When the initial uptake of (cyclopentadienyl)trimethoxohafnium with no inhibitor on Si(100)-(2×1), with one H on each dimer atom versus amorphous SiO2 with 4.1 OH per nm² (precursor at 10 Pa) is calculated with transition-state theory on optB88-vdW//r2SCAN+rVV10 (no better than guessing on published processes) (remark: r2SCAN+rVV10 missed its lab check on sticking probabilities; first steps on ideal surfaces, not a film's selectivity; one patch of a glass that a learned potential made; the limits are for a further step that takes 1 s or no time; the slab has a lower form; this approach missed its lab check on selectivity), the log10 relative uptake rate (H-terminated Si vs. SiO2, 150 °C, lower limit) is -15.2, the log10 relative uptake rate (H-terminated Si vs. SiO2, 250 °C, lower limit) is -13.8, the log10 relative uptake rate (H-terminated Si vs. SiO2, 350 °C, lower limit) is -12.8, the upper bound on log10 of the ratio of the uptake rate on H-terminated Si to that on SiO2 at 150 °C is -8.5, the upper bound on log10 of the ratio of the uptake rate on H-terminated Si to that on SiO2 at 250 °C is -8.4 and the upper bound on log10 of the ratio of the uptake rate on H-terminated Si to that on SiO2 at 350 °C is -8.3.